{"formula": "free-standing HfO2 slab (parent phase: polar orthorhombic Pca21, orientation: (010), cation layers: 6)", "case": "polar axis c, 2×1 cell, bare, doped with 1 Ti for Hf per 53 Å² cell, dopants in the second cation layer at the face with the higher vacuum level before doping", "xc": "r2SCAN+rVV10", "remark": "this method missed its lab check", "E_seg (vs. middle of the film, negative = favorable) [eV per Ti]": -0.461}